With r2SCAN with semicore states, we obtain for an O atom (bonded to 2 In and 2 Ga at 1.90 to 2.47 Å) in In-Ga-Zn oxide (amorphous, 1:3:2 metal atomic ratio) (quenched structure 6, no defects) (remark: such values missed their lab check; a learned potential made the glass) an oxygen-17 quadrupolar coupling C_Q of -3.31 MHz. Calculations on an O atom (bonded to 3 Ga at 1.85 to 2.06 Å) in In-Ga-Zn oxide (amorphous, 1:4:1 metal atomic ratio) (quenched structure 7, no defects) with LAK on r2SCAN geometries (remark: such values missed their lab check; a learned potential made the glass) yield an oxygen-17 quadrupolar coupling C_Q of 4.76 MHz. Calculations on an O atom (bonded to 3 Ga at 1.84 to 2.15 Å) in indium gallium oxide (amorphous, 1 In per 5 Ga) (quenched structure 8, no defects) with r2SCAN with semicore states (remark: such values missed their lab check; a learned potential made the glass) yield an oxygen-17 quadrupolar coupling C_Q of 5.04 MHz. With r2SCAN with semicore states, we obtain for an O atom (bonded to 2 In, 1 Ga and 1 Zn at 1.90 to 2.23 Å) in In-Ga-Zn oxide (amorphous, 3:2:1 metal atomic ratio) (quenched structure 8, no defects) (remark: such values missed their lab check; a learned potential made the glass) an oxygen-17 quadrupolar coupling C_Q of 1.80 MHz. Calculations on an O atom (bonded to 3 Ga; 3.21 Å from the defect) at interstitial H (charge -1; as a hydroxyl; nearest metals Ga at 2.3 Å, Ga at 2.3 Å, Zn at 3.0 Å, Ga at 3.0 Å and Ga at 3.1 Å) in amorphous Ga-Zn oxide (Ga:Zn = 5:1) with r²SCAN (remark: such values missed their lab check; a learned potential made the glass; the structure isn't a minimum in HSE06; metals trap two of the electrons) yield an oxygen-17 quadrupolar coupling C_Q of 5.80 MHz and a quadrupolar asymmetry of 0.27. With LAK on r2SCAN geometries, we obtain for an O atom (bonded to 2 In and 2 Zn; 2.65 Å from the defect) at interstitial H (charge -1; as H on metal; nearest metals In at 2.0 Å, In at 2.0 Å, Zn at 2.6 Å, Zn at 3.0 Å and Ga at 3.2 Å) in In-Ga-Zn oxide (amorphous, 5:1:3 metal atomic ratio) (remark: such values missed their lab check; a learned potential made the glass; usually not the lowest form at this charge) an oxygen-17 quadrupolar coupling C_Q of -0.70 MHz. With r2SCAN with semicore states, we obtain for an O atom (bonded to 1 In and 3 Zn at 1.93 to 2.24 Å) in indium zinc oxide (amorphous, 2 In per 1 Zn) (quenched structure 6, no defects) (remark: such values missed their lab check; a learned potential made the glass) an oxygen-17 quadrupolar coupling C_Q of 1.20 MHz. Calculations on an O atom (bonded to 2 Ga and 2 Zn; 3.32 Å from the defect) at an O vacancy holding two H (charge +2; as one H on metal and a hydroxyl; the missing O was bonded to 2 Ga and 1 Zn; nearest metals Ga at 1.5 Å, Zn at 2.4 Å, Ga at 2.5 Å, Zn at 3.1 Å and Zn at 3.3 Å) in gallium zinc oxide (amorphous, 1 Ga per 1 Zn) with LAK on r2SCAN geometries (remark: such values missed their lab check; a learned potential made the glass) yield an oxygen-17 quadrupolar coupling C_Q of 2.70 MHz.